Calculated properties

With r²SCAN, we obtain for the point defect N<sub>O</sub> (next to 2 Bi and 1 In) in InBiO<sub>4</sub> in No. 65 (1 in 16) a ΔE<sub>sub</sub> of 4.27 eV.

Calculations on fluorite plutonium dioxide with HSE (remark: doubtful: the cells may be in different spin or electronic states, so their differences needn't come from the stated change) yield an electronic DOS in a window of about ±0.4 eV centered on the Fermi energy of 0.609 states/eV per atom and a largest single-site spin moment (m<sub>max</sub>) of 3.753 Bohr magnetons.

Calculations on the point defect Bi<sub>Te</sub> (site 1 of 2) in ordered GeS<sub>0.25</sub>Se<sub>0.25</sub>Te<sub>0.5</sub> in No. 160 (1 in 8) with GGA-PBEsol yield a calculated E<sub>gap</sub> (HOMO-LUMO) of 0.000 eV.

Calculations on Sc4Li2Al3Ga in Amm2 with r²SCAN yield a volume per atom of 20.0 Å3/atom.

Calculations on Ba<sub>3</sub>Sr<sub>2</sub>Pd in No. 71 with GGA-PBEsol yield an electronic DOS in a window of about ±0.4 eV centered on the Fermi energy of 1.057 states/eV per atom, a G<sub>H</sub> of 7.62 GPa, a VRH Young's modulus of 19.07 GPa and a Hill-averaged Poisson ratio of 0.250.

Calculations on Te substituting for Ta (site 2 of 2) in 6R-TaSe2 in R3m (1 in 8) with r²SCAN+D3(BJ) yield an electronic DOS in a window of about ±0.4 eV centered on the Fermi energy of 0.440 states/eV per atom.

With GGA-PBEsol, we obtain for ordered CuIn<sub>0.5</sub>Al<sub>0.5</sub>Se<sub>2</sub> in No. 121 a c<sub>44</sub> of 34.35 GPa, a Hill-averaged Poisson ratio of 0.336, a longitudinal sound velocity v<sub>l</sub> (polycrystalline) of 4.364 km s⁻¹, a v<sub>t</sub> (polycrystal) of 2.167 km s⁻¹ and a Debye temperature derived from elastic moduli of 255.8 K.

With r²SCAN, we obtain for the point defect Sn<sub>Ga</sub> in LiZn<sub>2</sub>GaSe<sub>4</sub> in No. 121 (1 in 4) a ΔE<sub>sub</sub> of 1.76 eV.

Calculations on a sheet of CrSeBr with HISS yield an EA of 5.18 eV.

With LDA, we obtain for the point defect Pb<sub>Mo</sub> in MoPt<sub>2</sub> in No. 63 (1 in 12) (remark: doubtful: it includes the strain energy of another functional's geometry) a ΔE<sub>sub</sub> of 2.43 eV.

Calculations on a sheet of Pb2ZnO2Cl2 in C2/m (2 layers) with r²SCAN+rVV10 yield an EA of 2.69 eV.

Calculations on CoPt<sub>2</sub>Cu<sub>2</sub> in No. 160 with GGA-PBEsol yield an enthalpy of formation of -0.03 eV per atom.

With rev-vdW-DF2, we obtain for Sr<sub>2</sub>PtIn<sub>6</sub> in No. 164 (remark: doubtful: it includes the strain energy of another functional's geometry) an enthalpy of formation of -0.42 eV per atom.

With r²SCAN, we obtain for a (010) slab of Y<sub>2</sub>FeNiGe<sub>4</sub> in No. 38 (4.1 Å film) an electronic DOS in a window of about ±0.2 eV centered on the Fermi energy of 0.564 states/eV per atom.

Calculations on a (110) slab of Ir<sub>4</sub>CoAl<sub>5</sub> in No. 123 (6.3 Å film) with HSE12s (remark: doubtful) yield a WF of 4.91 eV.

With r²SCAN, we obtain for the point defect Ni<sub>W</sub> in ditungsten boride in No. 140 (1 in 16) a ΔE<sub>sub</sub> of 0.60 eV.

Calculations on a (010) slab of Cs<sub>2</sub>AgVS<sub>4</sub> in No. 70 (17.4 Å film) with N12 (remark: doubtful: it includes the strain energy of another functional's geometry) yield a surface energy of 0.15 J m⁻².

Calculations on Na<sub>2</sub>ZnSi<sub>2</sub>O<sub>6</sub> in No. 43 with PBE0 yield a calculated largest spacing between adjacent energy levels near the Fermi level of 6.616 eV and a calculated E<sub>gap</sub> (HOMO-LUMO) of 6.616 eV.

With HSEsol, we obtain for a (010) slab of In<sub>2</sub>Ga<sub>2</sub>BAs<sub>5</sub> in No. 8 (7.9 Å film) an EA of 3.88 eV.

Calculations on Zr<sub>2</sub>VCo<sub>3</sub> in No. 166 with GGA-PBEsol yield a bulk modulus K of 193 GPa.

With HSEsol, we obtain for a (110) slab of RhAsS in No. 198 (8.1 Å film) an EA of 4.33 eV.

With GGA-PBEsol, we obtain for a (100) slab of Mg<sub>2</sub>LaInSi in No. 107 (4.4 Å film) a surface energy of 1.02 J m⁻².

With r²SCAN, we obtain for a (110) slab of Sr<sub>4</sub>Cu<sub>2</sub>Al<sub>3</sub> in No. 12 (11.7 Å film) a surface energy of 0.77 J m⁻².

Calculations on the neutral point defect F<sub>i</sub> in FrOsF<sub>6</sub> in No. 148 (24-atom cell) with HSE (remark: doubtful) yield a calculated largest spacing between adjacent energy levels near the Fermi level of 2.141 eV, a calculated E<sub>gap</sub> (HOMO-LUMO) of 1.184 eV, a total spin magnetic moment of the cell of 8 Bohr magnetons and a largest single-site spin moment (m<sub>max</sub>) of 2.339 Bohr magnetons.